First-principles data

The reaction Zn-O-H* + Sn(NMe2)4 → Zn-O-Sn(NMe2)3* + HNMe2 (next cycle's ligand exchange; following O-H* + ZnMe2 → O-ZnMe* + CH4 and then O-ZnMe* + H2O → O-Zn(OH)* + CH4; the grafted Zn is bonded to one O and one OH of the surface) on α-cristobalite SiO2(101) with 4.9 single silanols per nm² (1.63 nm² cell) was studied in rev-vdW-DF2//r²SCAN+rVV10 (remark: r2SCAN+rVV10 missed its lab check on barriers; the barrier may be largely the molecule's release from another site), where its activation barrier (from the adsorbed state) equals 0.37 eV, its transition-state energy (relative to the separated reactants) equals -1.35 eV, its reverse barrier (from the adsorbed products) equals 0.46 eV and its overall barrier (largest rise from any state to a later one, desorption included) equals 0.77 eV.